compound, case, theory, remark, "transition-state level, with the zero of energy at the separated reactants [eV]", activation barrier from the adsorbed state [eV], energy change of reaction from isolated reactants to adsorbed products [eV], "ΔE, separated reactants → separated products [eV]"
amorphous SiO2 with 4.1 OH per nm², "reaction O-H* + Ru(EtCp)2 → O-Ru(EtCp)* + EtCpH (Ru(EtCp)2 = bis(ethylcyclopentadienyl)ruthenium) at a full inhibitor layer of trimethoxy(phenyl)silane (bound by SiPh(OMe)3 + H* → SiC8H11O2* + CH4O; 2.1 per nm²), 1.45 nm² cell", ωB97M-V//r²SCAN+rVV10, not checked against measurements; one patch of a glass that a learned potential made; the slab has a lower form, 2.16, 3.04, 1.23, 1.85